Calculated properties

Formula  Space group  Case  Method  Remark  Result
pristine Ir(111)  -  O atom (bonded to H and C, and to Ir of the surface) of intact adsorbed EtOH, surface coverage 0.98 nm⁻²  r2SCAN on r2SCAN+rVV10 geometries  -  Q_Bader of O (ground state) -1.14 e; Bader charge on core-ionised O, counting the hole's positive charge -0.86 e; gain in QTAIM electron population of the adsorbate due to the core hole (exaggerates the charge transfer) 0.41
ZrO₂(1̄11) (monoclinic, hydroxylated, bridging OH at 4.5 nm⁻²)  -  O atom (in C5H7O2; bonded to C, and to Zr of the surface) of reacted acetylacetone (enol) (split into C5H7O2 (on Zr) and H (on O)), surface coverage 0.75 nm⁻²  r2SCAN on r2SCAN+rVV10 geometries  other products may be lower  Q_Bader of O (ground state) -1.25 e; Bader charge on core-ionised O, counting the hole's positive charge -0.75 e; gain in QTAIM electron population of the adsorbate due to the core hole (exaggerates the charge transfer) 0.20
Si(100)-(2×1):H,OH with one of each on every dimer and all OH along the same edge of the row  -  O atom (in C3H6O2; bonded to H and C) of reacted EtCOOH (inserted into a surface Si-Si bond), surface coverage 0.85 nm⁻²  r2SCAN on r2SCAN+rVV10 geometries  other products may be lower  Q_Bader of O (ground state) -1.23 e; Bader charge on core-ionised O, counting the hole's positive charge -0.81 e; gain in QTAIM electron population of the adsorbate due to the core hole (exaggerates the charge transfer) 0.28
hydroxylated monoclinic HfO₂ (1̄11) facet with 2.3 terminal OH and 2.3 μ-OH groups per nm²  -  O atom (bonded to C, and to Hf of the surface; O-C 1.28 Å, O-surface Hf 2.22 Å) of intact adsorbed W(CO)6, surface coverage 0.76 nm⁻²  r2SCAN on r2SCAN+rVV10 geometries  a bond of the surface opens  Q_Bader of O (ground state) -1.24 e; Bader charge on core-ionised O, counting the hole's positive charge -0.75 e; gain in QTAIM electron population of the adsorbate due to the core hole (exaggerates the charge transfer) 0.26
bare α-Al2O3(0001)  -  surface O atom (bonded to 5 Al; 2.2 Å below the adsorbate-free surface's top heavy atom; one of 2 alike) beside reacted AlHMe2 (split into CH3Al (on O), H (on Al) and CH3 (on Al)), coverage 0.73 per nm²  r2SCAN on r2SCAN+rVV10 geometries  other products may be lower  Q_Bader of O (ground state) -1.70 e; Bader charge on core-ionised O, counting the hole's positive charge -0.99 e; spread of initial-state O 1s binding-energy shifts over like sites (maximum minus minimum) 0.13 eV
Ta₂N (tantalum heminitride)  #162  Oᵢ, lowest-energy site, O coordinated by 6 Ta and 2 N  r2SCAN meta-GGA  -  Bader charge on O -1.39 e; Bader atomic volume of oxygen 8.5 Å^3
α-cristobalite SiO2(101) with 4.9 single silanols per nm²  -  surface O atom (bonded to H and Si, and to Ta of the adsorbate; donating an H bond to O; 0.2 Å below the adsorbate-free surface's top heavy atom) beside intact adsorbed TaCl5, coverage 0.61 per nm²  r2SCAN on r2SCAN+rVV10 geometries  -  Q_Bader of O (ground state) -1.49 e; Bader charge on core-ionised O, counting the hole's positive charge -0.95 e
bare wurtzite ZnO(10-10)  -  surface O atom (bonded to 3 Zn, and to Hf of the adsorbate; level with the adsorbate-free surface's top heavy atom; one of 2 alike) beside the adsorbed product of the step HfCl4 → HfCl3* + Cl*, coverage 0.75 per nm²  r2SCAN on r2SCAN+rVV10 geometries  the product may have lower forms  Q_Bader of O (ground state) -1.26 e; Bader charge on core-ionised O, counting the hole's positive charge -0.80 e; spread of initial-state O 1s binding-energy shifts over like sites (maximum minus minimum) 0.19 eV
beta-gallia  -  Cᵢ, charge +2, atom: O with 1 C at 1.31 Å and 1 Ga at 1.99 Å, 1.3 Å from the defect  r2SCAN meta-GGA  -  QTAIM atomic charge of O in the ground state -1.26 e; Bader charge difference Δq of O (defective minus pristine crystal) 0.04 e
bare NiAl(110)  -  O atom (bonded to C; one of 4 alike) of intact adsorbed W(CO)6, coverage 1.08 per nm²  r2SCAN on r2SCAN+rVV10 geometries  at best metastable, as a reacted form is lower  Q_Bader of O (ground state) -1.13 e; Bader charge on core-ionised O, counting the hole's positive charge -0.73 e; gain in QTAIM electron population of the adsorbate due to the core hole (exaggerates the charge transfer) 0.92; spread of initial-state O 1s binding-energy shifts over like sites (maximum minus minimum) 0.14 eV
pristine am-InGaZnO₄ surface  -  O atom (bonded to Ru) of intact adsorbed RuO4, surface coverage 0.86 nm⁻²  r2SCAN on r2SCAN+rVV10 geometries  one small patch, and a learned potential made the glass; less sure, as electrons probably drifted into a level that the hole pulls down  Bader charge on core-ionised O, counting the hole's positive charge -0.36 e; gain in QTAIM electron population of the adsorbate due to the core hole (exaggerates the charge transfer) 0.69
HfZrO₄ (hafnium zirconate)  #7  V_Zr, polar orthorhombic phase, Hf and Zr in alternate (001) planes, charge -2, atom: O with 1 O at 1.49 Å and 1 Hf at 2.12 Å, 1.7 Å from the defect  r2SCAN meta-GGA  -  QTAIM atomic charge of O in the ground state -0.63 e; Bader charge difference Δq of O (defective minus pristine crystal) 0.69 e